Calculated properties

When cubic diamond (carbon) is calculated with r2SCAN+D4, the relative permittivity εr (electronic contribution, averaged over directions) is 5.771, the long-wavelength index of refraction (isotropic average) is 2.402 and the birefringence Δn (ne − no) is 0.000. Measurements on C (Fd-3m) find an electronic permittivity of 5.7 (diamond) and a refractive index of 2.42 (diamond, average index). Measurements on C (graphite, P63/mmc) find a size of the birefringence of 0.5 (single crystal).